First-principles data

1. CeMnFeB6 [Pbam]: HSE06 calculated band gap 0.00 eV
2. Fe₄Hf₃O₁₂ [No. 160]: r²SCAN+U net magnetic moment 0.00 μB/atom
3. Ac₄AgGeP₃(101̄1) slab [No. 160]: r²SCAN+rVV10 surface energy 0.74 J/m2
4. HfTiMnNiSi₂ [No. 11], double counting: fixed, bands: pbesol, kelvin: 600: PBEsol+DMFT at 600 K with a fixed double counting, paramagnetic mass enhancement by DMFT 2.29, electronic heat capacity coefficient γ by DMFT, per formula unit 31.4 mJ/(mol K²), paramagnet's largest lasting local moment along one axis by DMFT 1.47 μB, largest instantaneous local moment along one axis by DMFT 2.40 μB
5. TaFe₃ [No. 166]: r2SCAN largest atomic moment 2.84 μB, magnetisation 1.29 T, size of the spin polarisation at Fermi level 25 %, lead of parallel spins over the best other order 55 meV per magnetic atom
6. La₂Si₂O₇ [No. 15]: HSE06 formation energy -3.31 eV/atom
7. Fe₂(SO₄)₂(OH)₂·7H₂O [No. 1]: r²SCAN+U+rVV10 bulk modulus 32 GPa
8. NiInGe [P21/m]: r2SCAN formation energy -0.13 eV/atom
9. L10 MnIr [P4/mmm]: r2SCAN density 15.14 g/cm³, energy above competing phases -132 meV/atom, cohesive energy 5.65 eV/atom, states at Fermi level 0.47 per eV per atom
10. ScMoN₂ [No. 166]: r2SCAN volume 10.5 Å³/atom
11. As2Se3 [C2/m]: r²SCAN+D4 bulk modulus 26 GPa; vs experimental value: As2Se3 (amorphous): bulk modulus = 14.37 GPa (298 K, adiabatic)
12. Co₃SiC [No. 63]: PBEsol bulk modulus 251 GPa